formula	symmetry	system	method	remark	result
(001) IrPTe surface	P2<sub>1</sub>3	15.1 Å thick film	HISS	doubtful: it includes the strain energy of another functional's geometry	E<sub>surf</sub> 1.39 J/m²
bismuth disulfide (BiS<sub>2</sub>)	C2/m	point defect Pb<sub>Bi</sub> (site 1 of 2), 1 out of 12	r2SCAN+rVV10	doubtful: it includes the strain energy of another functional's geometry	ΔE<sub>sub</sub> 0.25 eV
BaLa<sub>2</sub>FeS<sub>5</sub>	I4/mcm	point defect Cr<sub>Fe</sub>, 1 out of 4	r2SCAN+rVV10	-	theoretical maximum gap around the Fermi energy 0.334 eV; theoretical electronic gap between occupied and empty levels 0.334 eV
(110) HfRuFeGa surface	F-43m	4.3 Å thick film	r2SCAN	-	nearest-neighbor distance averaged over all atoms 2.533 angstrom; separation of the film's two opposite outermost atomic planes 2.566 angstrom; shortest interatomic distance d<sub>min</sub> 2.519 angstrom
CdSnSCl2	Cmcm, no. 63	sheet, 1 ML	HSE06	-	CBM depth below vacuum 2.76 eV
(010) NaAlSe<sub>2</sub> surface	C2/c	8.8 Å thick film	r2SCAN	-	E<sub>surf</sub> 0.15 J/m²
monoclinic AlNbO4	C2/m	Zr substituting for Al, 1 in 6	PBEsol	-	theoretical maximum gap around the Fermi energy 3.369 eV; theoretical electronic gap between occupied and empty levels 0.000 eV
Rh2Sb	Pnma	neutral Sb vacancy, 24-atom cell	HSE06	-	DOS near E<sub>F</sub> (about ±0.4 eV) 0.565 states/eV per atom
Ga<sub>2</sub>AlN<sub>3</sub>	Pm	-	r2SCAN	-	a 5.458 angstrom; b 3.150 angstrom; unit-cell parameter c 7.718 angstrom
RbLiPdF<sub>6</sub>	P312	neutral point defect v<sub>F</sub>, 27-atom simulation cell	r2SCAN	-	total magnetic moment per cell 1 μ_B; largest on-site spin moment 0.578 μ_B
Co<sub>2</sub>InAg<sub>3</sub>Cu<sub>4</sub>	Amm2	-	MACE-MPA-0 (machine-learned potential)	doubtful: the cell and its end members may not have kept one structure	mixing energy relative to CoAg<sub>2</sub>Cu<sub>2</sub> and CoIn<sub>2</sub>Cu<sub>2</sub> in the I4/mmm structure -24.98 meV per atom
Ag2Cr2TiSe6	P-31m	(10-11) surface, 8.3 Å film	PBEsol+DMFT	-	largest lasting magnetic moment of any d shell in the paramagnetic regime 3.270 μ_B; maximum instantaneous local moment of a d shell 3.516 μ_B